{"formula": "AsB6N5", "sg": "R32", "case": "at 1.5 GPa", "xc": "GFN1-xTB (tight binding)", "calculated min. direct gap [eV]": 1.960}
{"formula": "CGeSn2", "sg": "R3m", "xc": "PET-OMAD-S (machine-learned potential)", "volume per atom [A^3/atom]": 21.6}
{"formula": "CuLiS2", "sg": "Pnnm", "case": "-4.5% biaxial strain in the (010) plane, other dimensions held", "xc": "HSE06", "calculated electronic band gap [eV]": 0.89}
{"formula": "PbF2", "sg": "Fm-3m", "case": "-2.4% biaxial strain in the (001) plane", "xc": "WC+SOC", "electron effective mass m* [m_e]": 0.75}